Calculated properties

Within DFT-PBEsol, the (10-10) NiZrGe surface [#186] (10.6 Å film) is found to have a calculated energy band gap of 0.00 eV.
Within r²SCAN+SOC, the (0001) surface of MgGa2 [P63/mmc] (6.8 Å film) is found to have a calculated energy band gap of 0.00 eV.
Within r²SCAN+D3(BJ), Cu2WNbTi2 [#99] is found to have a calculated energy band gap of 0.00 eV.
the (1 0 0) Zn2Cd3S3Se2 surface [#44] (4.0 Å film) was studied in HISS, where its calculated energy band gap equals 3.30 eV.